Calculated properties

| Crystal | Space group | System | Theory | Remark | Result | observed |
|---|---|---|---|---|---|---|
| LaLuGa2O6 | R32 | - | DFT-LDA | doubtful: it includes the strain energy of another functional's geometry | E_mix (ref. LaGaO₃ and LuGaO₃, both R3̄c) 16.59 meV per atom | - |
| GaRhZr₄ | I422, no. 97 | - | HSE | - | density of states within about 0.4 eV of the Fermi energy 0.723 states/eV per atom | - |
| AlCsTe₂ | I4/mcm, no. 140 | - | DFT-LDA | doubtful: it includes the strain energy of another functional's geometry | formation energy per atom -0.79 eV/atom | - |
| Al₃In₄P₂As₅ | P1, no. 1 | substitutional Si impurity at the As site (SiAs) (site 2 of 5), 1 out of 10 | GGA-PBEsol | doubtful | substitution energy 1.54 eV | - |
| TaIrCoAl | R3m | Cd substituting for Al, 1 in 8 | MS1 | doubtful: it includes the strain energy of another functional's geometry | substitution energy 2.44 eV | - |
| Nb₂Ta₂N₅ | Cm, no. 8 | - | r²SCAN | - | average bond length from Ta to its 6 closest atoms 2.145 Å; average bond length from Nb to its 6 closest atoms 2.179 Å | - |
| NiPdLaSb₂ (100) surface | P4/nmm, no. 129 | d_slab = 4.6 Å | r²SCAN | - | E_surf 0.77 J/m2 | - |
| IrSr₆Ba₈ | R3̄, no. 148 | - | PET-OMAD-S (machine-learned potential) | - | isotropic shear modulus μ (Hill approximation) 6.69 GPa; Hill Young's modulus EH 16.26 GPa; single-crystal elastic constant C11 20.65 GPa; single-crystal elastic constant C12 5.08 GPa; single-crystal elastic constant C13 2.68 GPa; single-crystal elastic constant C33 23.76 GPa | - |
| Co₃V | Pm3̄m, no. 221 | substitutional Cd impurity at the Co site (Cd_Co), 1 out of 24 | r²SCAN | - | unit-cell parameter a 3.507 Å; average distance from the dopant site to its 12 nearest neighbors 2.576 Å; ΔV/V (per-atom volumes) 2.723 % | - |
| HfMgAs₂ (112̄0) surface | R3m, no. 160 | d_slab = 9.5 Å | GGA-PBEsol | - | density of states within about 0.2 eV of the Fermi energy 0.239 states/eV per atom | - |
| ZnSr₂SeO₆ | Fm3̄m, no. 225 | - | HSEsol | - | electron effective mass 0.26 m_0 | - |
| Mo₃TaSSe₇ | P3m1, no. 156 | neutral S self-interstitial (Sᵢ), cell size N_atoms = 36 | r²SCAN+D3(BJ) | - | density of states within about 0.4 eV of the Fermi energy 0.270 states/eV per atom | - |
| InAgMg₂S₄ | Cm, no. 8 | - | r²SCAN | - | calculated min. direct gap 1.076 eV | - |
| Co₃B₂O₆ | Pnnm, no. 58 | substitutional Cu impurity at the Co site (CuCo) (site 1 of 2), 1 out of 12 | r²SCAN | not the ground state | substitution energy 0.80 eV | - |
| Ca10N4Se3S | P1 | - | vdW-DF3-opt2 | - | average volume per atom 21.2 Å³ per atom | - |
| LiBr | P4₂/mnm, no. 136 | substitutional Te impurity at the Br site (TeBr), 1 out of 16 | PBEsol+D3(BJ) | - | total magnetic moment per cell 1 μ_B; maximum atom-resolved spin moment 0.792 μ_B | - |
| Sr₂SbBr | R3̄m, no. 166 | substitutional Te impurity at the Sb site (TeSb), 1 out of 7 | OFR2 | - | calculated widest band gap in the vicinity of the Fermi level 1.192 eV; calculated E_LUMO − E_HOMO 0.000 eV | - |
| Nb7C3N4 | P-6m2 | P substituting for N (site 2 of 2), 8.33% P | GGA-PBEsol | - | density of states within about 0.4 eV of the Fermi energy 0.474 states/eV per atom | - |
| Mn₂GeSe₄ (101) surface | I4̄2m, no. 121 | d_slab = 5.1 Å | HSE | not the ground state | maximum atom-resolved spin moment 4.493 μ_B | - |
| Y₂GeCl₂ | - | neutral antisite Cl on the Ge sublattice (ClGe) in a sheet, cell size N_atoms = 45 | r²SCAN | - | work function φ 3.72 eV | - |
| CdHg4Se3Te2 | Imm2 | (100) surface, 6.7 Å film | HSE | - | EA 4.29 eV | - |
| zinc-blende CdTe | F-43m | - | HSE | - | calculated widest band gap in the vicinity of the Fermi level 1.565 eV; calculated E_LUMO − E_HOMO 1.565 eV | band gap 1.5 eV (zinc blende) |
| Y₅LaSb₆ (010) surface | C2/m, no. 12 | d_slab = 19.6 Å | DFT-LDA | - | density of states within about 0.2 eV of the Fermi energy 0.250 states/eV per atom | - |
| NbS₂ | P4₂/mnm, no. 136 | - | HISS | - | density of states within about 0.4 eV of the Fermi energy 0.384 states/eV per atom | - |
| Ni₄Pt | I4/m, no. 87 | neutral interstitial H (Hᵢ), cell size N_atoms = 30 | SOGGA11 | - | density of states within about 0.4 eV of the Fermi energy 1.558 states/eV per atom; spin polarization P close to the Fermi level -48.31 %; total magnetic moment per cell 16.13 μ_B; maximum atom-resolved spin moment 0.644 μ_B | - |
| Ag₂TeI₄ | I4/m, no. 87 | - | r²SCAN | - | average volume per atom 37.3 Å³ per atom | - |
| Al₅GaN₄P₂ | Cm, no. 8 | - | r²SCAN | - | unit-cell parameter a 17.70 Å; unit-cell parameter b 3.357 Å; unit cell dimension c 5.398 Å | - |
| NbLa₃O₇ | Pnma, no. 62 | substitutional Y impurity at the La site (YLa) (6-fold site), 1 out of 12 | GGA-PBEsol | - | unit-cell parameter a 7.652 Å; unit-cell parameter b 11.05 Å; unit cell dimension c 7.644 Å; average distance from the dopant site to its 6 nearest neighbors 2.312 Å; ΔV/V (per-atom volumes) -0.709 % | - |
| Ga₃AlAsSb₃ | Cm, no. 8 | - | DFT-LDA | - | density of states within about 0.4 eV of the Fermi energy 0.053 states/eV per atom | - |
| AuPd₃Ca₂As₄ | P4̄m2, no. 115 | neutral As vacancy defect (VAs) (site 3 of 3), cell size N_atoms = 40 | TASK | - | density of states within about 0.4 eV of the Fermi energy 0.382 states/eV per atom | - |
| Ga₂Ni₅Si (100) surface | I4/mmm, no. 139 | d_slab = 3.6 Å | HSE | doubtful: it includes the strain energy of another functional's geometry | E_surf 1.63 J/m2 | - |
| TiMo2RuN4 | P-3m1 | (11-20) surface, 7.1 Å film | HSE | - | density of states within about 0.2 eV of the Fermi energy 0.395 states/eV per atom | - |